Computed values

1. RbK2AgAl4O8 [P212121]: r2SCAN+rVV10 shear modulus 41 GPa, Young modulus 107 GPa
2. hexagonal Sc3Re2Ge3 [P6_3/mcm, hexagonal]: r²SCAN shear modulus 75 GPa, Young modulus 194 GPa
3. PNS [P212121]: r2SCAN+D4 shear modulus 28 GPa, Young modulus 68 GPa
4. hexagonal KNaLiAs [P6_3mc, hexagonal]: r²SCAN shear modulus 13 GPa, Young modulus 31 GPa
5. tetragonal LuHfN2 [I4_1/amd, tetragonal]: r²SCAN shear modulus 179 GPa, Young modulus 429 GPa
6. Cu21OTe16 [Pm]: GGA-PBEsol shear modulus 22 GPa, Young modulus 59 GPa
7. monoclinic BiHfSbO4S [P2_1/c, monoclinic]: r2SCAN+rVV10 shear modulus 50 GPa, Young modulus 128 GPa
8. Sc2MoC3 [P-3m1]: r²SCAN shear modulus 134 GPa, Young modulus 334 GPa
9. Mg2ZnF6 [P42/mnm]: r²SCAN shear modulus 49 GPa, Young modulus 127 GPa
10. cubic Sc3Au3Sb4 [I-43d, cubic]: r²SCAN shear modulus 35 GPa, Young modulus 93 GPa
11. tetragonal Cu2WO4 [I4_1/amd, tetragonal]: r2SCAN+U shear modulus 10 GPa, Young modulus 27 GPa
12. orthorhombic SmNiB4 [Pbam, orthorhombic]: r²SCAN shear modulus 145 GPa, Young modulus 349 GPa
13. ilmenite iron(II) titanate: r²SCAN shear modulus 71 GPa, Young modulus 190 GPa
14. orthorhombic hexavanadium tridecaoxide (V6O13) [Fmmm, orthorhombic]: r²SCAN shear modulus 69 GPa, Young modulus 184 GPa
15. tetragonal La2ScCu3Sb4 [I-42d, tetragonal]: r²SCAN shear modulus 44 GPa, Young modulus 109 GPa
16. tetragonal SrPd2Al2 [I4/mmm, tetragonal]: r²SCAN shear modulus 21 GPa, Young modulus 59 GPa
17. Zr6S [F222]: r²SCAN shear modulus 40 GPa, Young modulus 107 GPa
18. monoclinic PbSe3 [P2_1/m, monoclinic]: r2SCAN+rVV10 shear modulus 11 GPa, Young modulus 29 GPa
19. monoclinic RbNb3Se3 [P2_1/m, monoclinic]: r²SCAN shear modulus 14 GPa, Young modulus 35 GPa
20. orthorhombic IrGe [Pnma, orthorhombic]: r²SCAN shear modulus 68 GPa, Young modulus 182 GPa
21. orthorhombic Gd5Y3O12 [I2_12_12_1, orthorhombic]: r²SCAN shear modulus 61 GPa, Young modulus 161 GPa
22. MgSnSbAs [I212121]: r²SCAN shear modulus 21 GPa, Young modulus 55 GPa
23. LiAg3 [P63/mmc]: r²SCAN shear modulus 19 GPa, Young modulus 52 GPa
24. tetragonal PdPt4S5 [P4_2/m, tetragonal]: r²SCAN shear modulus 33 GPa, Young modulus 91 GPa